Computed values

HfBa4As4 in P-43n, no. 218 | HSE06 | calculated least direct gap: 1.73 eV
ReW2Ta4B2 in Cmmm, no. 65 | r2SCAN | net moment: 0.00 μB/atom